| Crystal | Symmetry | System | Theory | Volume [Å³/atom] |
|---|---|---|---|---|
| Ti2SiMoC4 | P3m1 | - | DFT-PBEsol | 12.1 |
| tetragonal Ni4Cu3 | I4/mmm | - | EAM (force field) | 11.4 |
| Ca6Al2O | Fm-3m | - | r²SCAN+D3(BJ)-ATM | 26.2 |
| monoclinic Mg2ZnSn3O6 | Cm | - | DFT-r2SCAN | 16.5 |
| Y2Zn2In | P4/mbm | - | DFT-PBEsol | 21.9 |
| rhombohedral InAl6P7 | R3m | - | DFT-PBEsol | 21.1 |
| Li2CdGeS3Se | Cm | - | HSEsol | 21.3 |
| orthorhombic ZrNiSi3 | Cmmm | external pressure of 3 GPa | MACE-MPA-0 (machine-learned potential) | 15.0 |
| orthorhombic V2WO8 | Cmm2 | (001) plane strained biaxially by +0.5% | MACE-MPA-0 (machine-learned potential) | 13.4 |
| Sc4ZrN5 | I4/m | -1% biaxial strain in the (100) plane | DFT-HSE06 | 11.2 |
| orthorhombic ZrMnIr | Imma | (001) plane strained biaxially by +1.5% | DFT-PBEsol | 15.7 |
| orthorhombic Cs2AgCl | Cmcm | - | DFT-r2SCAN | 44.6 |